DFT results

RPBE ΔSCF on r2SCAN+rVV10 geometries gives a surface Si atom (bonded to 4 Ni and Si, and to S of the adsorbate; level with the adsorbate-free surface's top heavy atom; one of 2 alike) beside adsorbed atomic S on clean NiSi(010) (Pnma setting, b the shortest axis) (coverage = 0.89/nm2) (remark: its lab check passed, but had no case like this; the thin slab distorts; the surface is metastable, as it has a lower form; a bond of the surface opens) an E_B(Si 2p3/2) (E_F = 0, calibrated to one experimental line) of 99.63 eV and a Si 2p3/2 core-level shift with respect to the substrate line of -0.05 eV.

r2SCAN gives interstitial O (O_i) diffusion in cubic gallium arsenide (path: the lowest for long-range travel, charge 0) (remark: this method missed its lab check) a minimum eigenvalue of ΔP_ij = P_ij(saddle) − ⟨P_ij(ground state)⟩, averaged over orientations, P being the elastic dipole tensor (positive for expansion) of -3.0 eV, a second-largest eigenvalue of the migration dipole tensor P_sad − ⟨P_gs⟩, ground state averaged over its orientations, positive sign for dilation of 1.4 eV and a largest eigenvalue of ΔP_ij = P_ij(saddle) − ⟨P_ij(ground state)⟩ averaged over orientations (positive for lattice expansion) of 1.8 eV.

ωB97M-V//ωB97X-D3(BJ) predicts that the gas-phase dissociation TaF4(NH2)⁺ → TaF4 + NH2⁺ (remark: not checked against measurements) has an energy change on dissociation at 0 K of 5.29 eV.

RPBE//rev-vdW-DF2 gives the reaction Ir(CH2CHCHCH2)Cp(g) + 9 NH3(g) → Ir(s) + 9 HCN(g) + 29/2 H2(g) (remark: this method missed its lab check, putting depositions too far uphill) a ΔE_rxn (electronic) of 16.59 eV, a thermodynamic driving force as ΔG of reaction at 200 °C, each gas at 1 bar of 4.64 eV, a thermodynamic driving force as ΔG of reaction at 300 °C, each gas at 1 bar of 2.84 eV and a thermodynamic driving force as ΔG of reaction at 400 °C, each gas at 1 bar of 0.99 eV.

HSE06 on r2SCAN+rVV10 geometries predicts that layered hexagonal (held flat) Al0.75Sc0.25N with Ca on 4.17% of the cation sites and Zr on 4.17% of the cation sites (stress-free, one quasi-random Al32Sc12Zr2Ca2N48 cell) (remark: not checked against measurements) has a ΔE vs. wurtzite (B4) of 95.5 meV per formula unit.

scalar-relativistic CCSD(T) predicts that the isolated neutral O–Nb diatomic system (lowest state found, impact parameter b = 0, vs. E_cm) (remark: not checked against measurements) has a r_min(E = 1000 eV) of 0.4349 Å.

HSE06 ΔSCF on r2SCAN+rVV10 geometries predicts that a Cl atom (bonded to Zr; one of 4 alike) of intact adsorbed ZrCl4 on amorphous SiO2 with 4.1 OH groups/nm² (coverage = 0.69/nm2) (remark: not checked against measurements; one small patch, and a learned potential made the glass; the surface is metastable, as it has a lower form) has a Cl 2p3/2 BE shift (reference: Cl attached to Zr in ZrCl4 vapor) of -1.93 eV.

r2SCAN gives an O atom (bonded to 1 In and 2 Ga; 3.23 Å from the defect) at an O vacancy holding one H (charge -1; as H on metal; the missing O was bonded to 1 In and 2 Ga; nearest metals Ga at 1.9 Å, In at 2.0 Å, Ga at 2.4 Å, Ga at 3.4 Å and Ga at 3.6 Å) in amorphous In-Ga oxide (In:Ga = 1:5) (remark: such values missed their lab check; a learned potential made the glass; metals trap two of the electrons, and in HSE06 such forms are almost never as stable as charge +1) an oxygen-17 quadrupolar coupling C_Q of 4.69 MHz and an EFG tensor asymmetry of 0.36.